At the r²SCAN level, AgBrCl<sub>3</sub>Ga (space group P1, No. 1) ([100] axis strained by +2%, remaining dimensions unchanged) shows a lowest optical phonon at the zone centre (negative if imaginary) of 26.35 cm⁻¹.
According to HSE, LiTa<sub>2</sub> (space group P2<sub>1</sub>/m, No. 11) (5 GPa) has a lowest optical phonon at the zone centre (negative if imaginary) of 27.34 cm⁻¹.
At the HSE level, AsCd<sub>2</sub>Ge<sub>2</sub>P<sub>3</sub> (space group C2, No. 5) (uniaxial strain ε = -2% along [100]) shows a lowest optical phonon at the zone centre (negative if imaginary) of 60.27 cm⁻¹.
According to r²SCAN, fergusonite LaNbO4 (space group C2/c) (+1.2% biaxial strain in the (001) plane) has a lowest optical phonon at the zone centre (negative if imaginary) of 87.96 cm⁻¹, a mean electronic relative permittivity of 4.340 and a long-wavelength refractive index (mean over directions) of 2.083. Experiment gives unstrained LaNbO4 (fergusonite, C2/c) a refractive index of 2.077 (single crystal, least principal value).
According to HSE12, K<sub>2</sub>Li<sub>2</sub>Se<sub>4</sub>Sn (space group C2/m, No. 12) has a lowest optical phonon at the zone centre (negative if imaginary) of 66.60 cm⁻¹.
At the MACE-MPA-0 (machine-learned potential) level, Hf2NbIn (space group P4/mmm) shows a lowest optical phonon at the zone centre (negative if imaginary) of 78.01 cm⁻¹.
At the HSE level, MgRuPdIn (space group F-43m) shows a lowest optical phonon at the zone centre (negative if imaginary) of 163.9 cm⁻¹.
According to r²SCAN, CdPb<sub>3</sub>Se<sub>2</sub>Te<sub>2</sub> (space group R3m, No. 160) has a lowest optical phonon at the zone centre (negative if imaginary) of 32.96 cm⁻¹.
At the LDA level, AsHHgSr (space group P3m1, No. 156) shows a lowest optical phonon at the zone centre (negative if imaginary) of 91.79 cm⁻¹.
At the HSE level, HgMg<sub>3</sub>Te<sub>4</sub> (space group P-43m, No. 215) (uniaxial strain ε = -1.5% along [001]) shows a lowest optical phonon at the zone centre (negative if imaginary) of 35.29 cm⁻¹.
According to PET-OMat-S+D3(BJ) (machine-learned potential), stannite Cu<sub>2</sub>SiTe<sub>4</sub>Zn (space group I-42m, No. 121) (+2.4% (100) biaxial strain) has a lowest optical phonon at the zone centre (negative if imaginary) of 47.46 cm⁻¹.
At the r²SCAN level, Cd<sub>3</sub>HgSTe<sub>3</sub> (space group P3m1, No. 156) (uniaxial strain ε = -1% along [11-20]) shows a lowest optical phonon at the zone centre (negative if imaginary) of 18.70 cm⁻¹.
At the GGA-PBEsol level, KLi<sub>3</sub>S<sub>4</sub>Ti (space group P-43m, No. 215) shows a lowest optical phonon at the zone centre (negative if imaginary) of 102.0 cm⁻¹, a mean electronic relative permittivity of 3.438, a mean lattice thermal conductivity at 300 K of 2.075 W/(m K), a mean lattice thermal conductivity at 300 K with a single isotope of each element of 2.072 W/(m K), a long-wavelength refractive index (mean over directions) of 1.854 and a birefringence (extraordinary less ordinary index) of 0.000.
According to GGA-PBEsol, Al3BN2P2 (space group P-4m2) (+2.4% biaxial strain in the (001) plane, other dimensions held) has a lowest optical phonon at the zone centre (negative if imaginary) of 169.8 cm⁻¹.
According to GGA-PBEsol, AlBCd<sub>4</sub>Ir<sub>4</sub> (space group C2/m, No. 12) (with the lattice vectors of Ir<sub>4</sub>In<sub>4</sub>AlB) has a lowest optical phonon at the zone centre (negative if imaginary) of 65.06 cm⁻¹.
According to rVV10, CdI<sub>6</sub>Pb<sub>2</sub> (space group P-31m, No. 162) has a lowest optical phonon at the zone centre (negative if imaginary) of 16.77 cm⁻¹.